Simulation summary

Within PBE0-D3(BJ)//ωB97X-D3(BJ), the gas-phase dissociative electron attachment e⁻ + CoBr(CO)3 → CoBr(CO)2⁻ + CO (remark: not checked against measurements; a ground state's spin is unsure) is found to have a 0 K thermochemical limit for the reaction of -0.79 eV.
A Ga atom (bonded to 5 O; to 4 O without the defect; 2.87 Å from the defect) at interstitial H (charge -1; as a hydroxyl; nearest metals Zn at 2.3 Å, In at 2.6 Å, In at 2.7 Å, In at 2.8 Å and Ga at 2.9 Å) in reduced-density amorphous InGaZnO<sub>4</sub> (ρ = 4.75 g cm⁻³) was studied in HSE06 on r2SCAN geometries (remark: such values missed their lab check; a learned potential made the glass; metals trap two of the electrons, and in HSE06 such forms are almost never as stable as charge +1; includes a lasting rearrangement of the glass), where its ⁷¹Ga quadrupole coupling C_Q (eQV_zz/h) equals 16.7 MHz.
Within ωB97M-V/SMD//B3LYP-D4 with no outer waters, the aqueous conversion of [TiO(HPO4)(H2O)4] (distorted octahedral, singlet, ligand bound by 1 phosphoryl O, protonated at phosphoryl O) to [Ti(HPO4)(OH)2(H2O)2] (octahedral, singlet, ligand bound by 2 phosphoryl O, protonated at phosphoryl O) (balanced by liquid water; ligand, in any protonation state: phosphate) (remark: not checked against measurements) is found to have a standard Gibbs free energy change at 25 °C of -9.3 kJ/mol.
A surface O atom (bonded to Mo of the adsorbate; accepting an H bond from O; 1.4 Å above the adsorbate-free surface's top heavy atom) beside the adsorbed product of the step O-H* + MoF6 → O-MoF5* + HF on hydroxylated monoclinic HfO2(-111), with 2.3 terminal OH and 2.3 bridging OH per nm² (coverage 0.76 per nm²) was studied in HSE06 ΔSCF on r2SCAN+rVV10 geometries (remark: its lab check passed, but had no case like this; the product may have lower forms; less sure, as electrons probably drifted into a level that the hole pulls down), where its O 1s core ionization energy (relative to the vacuum level of the surface with no adsorbate, calibrated using one experimental peak) equals 537.08 eV and its XPS chemical shift of O 1s from the substrate component equals 1.89 eV.
Within optB88-vdW//rev-vdW-DF2, dissociation of adsorbed Si<sub>2</sub>H<sub>6</sub> into 2 adsorbed SiH<sub>3</sub> on Mo(110) at a Cl precoverage of 5.3 nm⁻² (supercell area of 1.12 nm²) (remark: the same calculation in rev-vdW-DF2 missed its lab check on clean surfaces' barriers; the layer rearranges into a higher form than its reference, and a lower one may exist) is found to have a reverse activation energy relative to the separately adsorbed products of 0.94 eV and a transition-state energy referenced to the vapour-phase reactant of -1.95 eV.
Rh thermal ALD on Rh(111) with Rh(Me-amd)(CO)<sub>2</sub> as precursor, HI as first co-reactant and H<sub>2</sub> as second co-reactant (doses: 10 Pa for 2 s then 100 Pa for 10 s then 100 Pa for 10 s, with 5 s purges, Me-amd: N,N'-dimethylacetamidinate) was studied in a mean-field microkinetic model on r2SCAN+rVV10//rev-vdW-DF2 (worse than guessing on published processes) (remark: this model missed its lab check; the model has no sink for the precursor's carbon, so any that stays limits growth; the slab's lower magnetic state isn't used), where its T<sub>low</sub> of the atomic layer deposition window, scanned from 50 to 400 °C equals 300 °C.
single Pd adatom on a free-standing pristine 1H-NbS<sub>2</sub> monolayer was studied in RPBE on rev-vdW-DF2 geometries (remark: not checked against measurements), where its permeation barrier across the sheet, referenced to the landing site equals 3.09 eV.
outdiffusion of atomic hydrogen at the aluminum/scandium-terminated Al<sub>3</sub>Sc(111) surface (the most weakly bound atom of an adsorbed layer of 10.3 H atoms/nm² (9 per cell), with the others left on the surface, from its most stable site up to 2.15 Å deep to that on the surface, no tunneling) was studied in r2SCAN+rVV10 + harmonic transition-state theory on rescaled rev-vdW-DF2 geometries and vibrations (remark: not checked against measurements; the saddle leads to a state with another adatom moved), where its base-10 logarithm of the rate constant in s⁻¹ at 200 °C equals 8.2, its base-10 logarithm of the rate constant in s⁻¹ at 300 °C equals 9.1 and its base-10 logarithm of the rate constant in s⁻¹ at 400 °C equals 9.7.
Within ωB97M-V//ωB97X-D3(BJ), the gas-phase dissociation SiMe(OMe)3⁺ → Si(OMe)3⁺ + CH3 (remark: not checked against measurements) is found to have a D(0 K) of 0.68 eV.
Within r²SCAN, intergranular diffusion of Ag along the Σ5 (310)[001] symmetrical tilt boundary in fcc Cu (remark: this method missed its lab check; may depend on the cell's width) is found to have an E<sub>m</sub>(Ag_i) along [001], interstitial or interstitialcy of 1.30 eV and an E<sub>m</sub>(Ag_i) along [1-30], interstitial or interstitialcy of 1.37 eV.
Within r2SCAN+rVV10, the reaction HF(g) → HF(surface, split or whole) on AlN(10-10), with one NH2 on each top Al and one H on each top N, after adsorbing 2.2 HF per nm² (0.93 nm² supercell) (remark: not checked against measurements) is found to have a mean reaction energy between zero coverage and this coverage of -1.86 eV and a mean reaction energy between 1.1 nm⁻² and this coverage of -1.87 eV.
Within r2SCAN on r2SCAN+rVV10 geometries, one NO molecule in densified vitreous SiO<sub>2</sub> (closest guest–host pair N···O at 2.36 Å, in one cell's bottleneck, bounded by a ring of 8 Si plus 8 O and centred 1.68 Å from the nearest atom of the glass without the guest) (remark: not checked against measurements; the glass is a bond-switching model; the search can miss sites where the gas takes an electron or reacts; a lower path may be missing) is found to have an E<sub>TS</sub> − E<sub>gas</sub> for permeation (TS: highest point of the easiest path through the glass, gas: free-gas reference state) of 1.60 eV and an overall diffusion barrier along the optimal minimum-energy path (MEP) through the glass, referenced to the lowest-energy site of 1.65 eV.
Within ωB97M-V/SMD//B3LYP-D4, the cleavage of the Si(OH)F-Si backbond by F⁻ in water on an edge of the H-capped Si10 cage model of Si(100) (with 3 extra explicit water molecules and 1 M etchant, via an associative route) (remark: this method missed its lab check) is found to have a gas-phase electronic energy component of the Gibbs free energy of activation at 25 °C of 24.5 kJ/mol, an implicit solvation term in ΔG‡ (25 °C) of 13.1 kJ/mol, a zero-point vibrational energy (ZPVE) contribution to the Gibbs energy of activation at 25 °C of -15.9 kJ/mol, a thermal enthalpy component of the free energy barrier at 25 °C of -0.3 kJ/mol and an entropy term (-TΔS) of the free energy barrier at 25 °C of -0.9 kJ/mol.
Within r²SCAN, Si (Fd-3m) with Al on 1.56% of the Si sites (7.7×10²⁰ cm⁻³) (periodic array of neutral dopants, at the undoped r2SCAN lattice, site symmetry -43m) (remark: not checked against measurements) is found to have an average bond length around Al of 2.417 Å, a displacement of the Al atom from its ideal lattice site of 0.00 Å and an avg. NN bond length of the replaced host atom (undoped) of 2.357 Å.
A Pt interstitial defect (Pt<sub>i</sub>) in baddeleyite (ZrO<sub>2</sub>) (dopant-favourable growth limit, μ_Pt − μ_Pt(elemental) = 0 eV) was studied in r2SCAN with HSE06 band edges (remark: a lower state may be missing; not checked against measurements), where its energy of formation for net charge +2 with the electron chemical potential at the VBM equals -1.67 eV, its energy of formation for net charge +1 with the electron chemical potential at the VBM equals 2.14 eV, its energy of formation for net charge 0 with the electron chemical potential at the VBM equals 4.88 eV and its defect formation enthalpy with the Fermi energy at midgap equals 3.54 eV.
Within r2SCAN ΔSCF on r2SCAN+rVV10 geometries, an O atom (in C5H11O2; bonded to C, and to Si of the surface) of reacted tBuCOOH (turned into C5H11O2 (with H from the slab, on Si)) on H-terminated Si<sub>0.5</sub>Ge<sub>0.5</sub>(100)-(2×1) (one H per dimer atom) (adsorbate coverage of 0.82 per nm²) (remark: not checked against measurements; one random arrangement of the alloy; other products may be lower) is found to have a core-level O 1s binding-energy shift (relative to O bonded to C in gaseous tBuCOOH) of -1.58 eV, an initial-state part of the O 1s shift (relative to O bonded to C in gaseous tBuCOOH) of 0.73 eV and a final-state (screening) part of the O 1s shift (relative to O bonded to C in gaseous tBuCOOH) of -2.31 eV.
Within ωB97M-V//ωB97X-D3(BJ), the gas-phase dissociative electron attachment e⁻ + SiCl3(NCO) → SiCl2(NCO)⁻ + Cl (remark: not checked against measurements) is found to have a 0 K thermochemical limit for the reaction of 1.83 eV.
Within HSE06 on r2SCAN geometries, an O atom (bonded to 1 Ga and 2 Zn at 1.83 to 1.99 Å) in amorphous mixed oxide of indium, gallium and zinc in the atomic proportions 4:2:3 (defect-free, melt-quenched sample 2) (remark: such values missed their lab check; a learned potential made the glass) is found to have a C_Q(¹⁷O) of 4.84 MHz.
the gas-phase reaction ZnMe(Me-amd) → Zn(Me-amd) + Me (Me-amd: N,N'-dimethylacetamidinato) was studied in PBE0-D3(BJ), where its Zn-C bond length to the leaving ligand in the reactant equals 1.934 Å, its Wiberg-Mayer bond order to the leaving group (total) equals 0.62, its relaxed stretching force constant of the bond being broken equals 224 N/m, its net charge on the dissociating ligand in the undissociated reactant from Bader analysis equals -0.40 e and its bond snapping energy (electronic, unrelaxed fragments) equals 348 kJ/mol.
Within r²SCAN, a substitutional Pt impurity at the Si site (Pt<sub>Si</sub>) in Mo<sub>3</sub>Si (Pm-3n) (remark: not checked against measurements) is found to have a defect formation energy relative to the lowest-energy Pt site at the Mo-rich limit where a native defect becomes spontaneous of 0.00 eV, a defect formation energy relative to the lowest-energy Pt site at the Si-rich limit where a native defect becomes spontaneous of 0.98 eV and a relative formation energy of Pt (most stable site = 0) at chemical potentials midway between the two limits of 0.00 eV.
Within r²SCAN, a Zn atom (bonded to 4 O; 3.31 Å from the defect) at an O vacancy (charge 0; the missing O was bonded to 1 In and 4 Zn; nearest metals Zn at 1.7 Å, Zn at 1.7 Å, In at 2.3 Å, Zn at 2.3 Å and Zn at 2.4 Å) in indium zinc oxide (amorphous, 1 In per 5 Zn) (remark: such values missed their lab check; a learned potential made the glass; it may ionize in a larger cell) is found to have a zinc-67 quadrupolar coupling C_Q of 9.6 MHz and a quadrupole asymmetry parameter η of 0.76.
Platinum replacing aluminum at the intrinsic stacking fault on the (111) plane in Al (Fm-3m) was studied in r2SCAN (VASP) (remark: this method missed its lab check), where its Δγ per 1% of sites (dilute random solution estimate) equals 5.3 mJ/m².
Within r²SCAN, an O atom (bonded to 1 Ga and 2 Zn; 3.09 Å from the defect) at interstitial H (charge +1; as a hydroxyl; nearest metals Zn at 2.4 Å, Ga at 2.5 Å, Zn at 2.6 Å, Zn at 2.8 Å and Zn at 2.9 Å) in amorphous mixed oxide of indium, gallium and zinc in the atomic proportions 1:3:6 (remark: such values missed their lab check; a learned potential made the glass) is found to have a C_Q(¹⁷O) of 3.87 MHz and a quadrupole asymmetry parameter η of 0.73.
Within r2SCAN + dilute-defect thermodynamics, Al vacancy in CuAl (C2/m) (the 2d Al site, cell with β = 125°) (remark: not checked against measurements) is found to have an effective defect formation energy in the stoichiometric compound at low temperature of 1.05 eV.